DFT results

Within r²SCAN, N on O's site near the interface of amorphous HfO2 on amorphous InGaZn4O7 (6.7 Å into the amorphous InGaZn4O7 from interface 1) (remark: one site in one model; the glass itself may hold the carrier; includes a wider rearrangement of the stack; the same calculation in HSE06 missed its lab check) is found to have a (+3/+2) charge transition level above the VBM of amorphous InGaZn$_{4}$O$_{7}$ of 0.30 eV, a (+2/+1) charge transition level above the VBM of amorphous InGaZn$_{4}$O$_{7}$ of 0.77 eV, a (+2/0) charge transition level above the VBM of amorphous InGaZn$_{4}$O$_{7}$ of 0.74 eV and a (+1/-1) charge transition level above the VBM of amorphous InGaZn$_{4}$O$_{7}$ of 0.73 eV.

Within HISS, oxygen vacancy with incorporated nitrogen near the interface between amorphous Al$_{2}$O$_{3}$ and the amorphous InGaZn$_{4}$O$_{7}$ beneath it (z = 6.4 Å into amorphous InGaZn$_{4}$O$_{7}$, with z = 0 at interface 1) (remark: one site in one model; a metastable level in HSE06; the same calculation in HSE06 missed its lab check) is found to have a (0/-1) charge transition level above the VBM of amorphous InGaZn$_{4}$O$_{7}$ of 1.41 eV.